{"compound": "Ag2ZnIn2S5", "space_group": "Cm", "method": "r2SCAN", "ρ [g/cc]": 4.75, "E_hull (compound itself excluded from the hull) [meV/atom]": 21, "cohesive energy [eV per atom]": 3.31}
{"compound": "orthorhombic Ac₂Ni₂Hg", "space_group": "#65", "method": "r2SCAN", "ρ [g/cc]": 10.17, "E_hull (compound itself excluded from the hull) [meV/atom]": -13, "cohesive energy [eV per atom]": 3.72, "N(E_F) [per eV per atom]": 0.75}